When the (11-22) surface plane of barium ruthenium oxide BaRu2O6 (No. 162) is calculated with r2SCAN, the E_surf is 0.76 J m-2.
We ran r2SCAN+rVV10 on the (1 0 0) surface plane of silver copper iodide AgCuI2 (No. 122) and found that its E_surf is 0.24 J m-2.